Calculated properties

At the r2SCAN-D4/SMD//B3LYP-D4 with no outer waters level, the aqueous conversion of [Zn(HPO4)(H2O)5] (octahedral, singlet, ligand bound by 1 phosphoryl O, protonated at phosphoryl O) to [Zn(HPO4)(H2O)4] (trigonal bipyramidal, singlet, ligand bound by 1 phosphoryl O, protonated at phosphoryl O) (balanced by liquid water; ligand, in any protonation state: phosphate) (remark: not checked against measurements) shows a standard Gibbs energy change at 25 °C of 10.0 kJ/mol.
According to ωB97M-V/SMD//B3LYP-D4 with 12 explicit outer waters and a learned potential's vibrations, the aqueous conversion of [Al(C6H8N3O2)(H2O)3]²⁺ (octahedral, singlet, ligand bound by 1 amine N, 1 carboxyl O and 1 ring N, protonated at ring N) to [Al(C6H10N3O2)(OH)2(H2O)3]²⁺ (octahedral, singlet, ligand bound by 1 carboxyl O, protonated at amine N and ring N ×2) (balanced by liquid water; ligand, in any protonation state: L-histidinate) (remark: not checked against measurements; unsure by about 10 kJ/mol) has a standard Gibbs energy change at 25 °C of 30.0 kJ/mol.
According to LC-ωPBE-D3(BJ)/SMD//B3LYP-D4 with no outer waters, the aqueous conversion of [BF(OH)2] (trigonal planar, singlet) to [BF(OH)2(H2O)] (tetrahedral, singlet) (liquid water as the balancing species) (remark: not checked against measurements) has a standard Gibbs energy change at 25 °C of 25.4 kJ/mol.
At the ωB97M-V/SMD//B3LYP-D4 with no outer waters level, the aqueous conversion of [Y(HO2)3(H2O)3] (roughly capped square antiprismatic, singlet, ligand bound by 3 O and 3 OH, protonated at coordinated O ×3) to [Y(HO2)3(H2O)3] (dodecahedral, singlet, ligand bound by 3 O and 2 OH, protonated at O and coordinated O ×2) (ligand, in any protonation state: peroxide) (remark: not checked against measurements) shows a standard Gibbs energy change at 25 °C of 15.5 kJ/mol.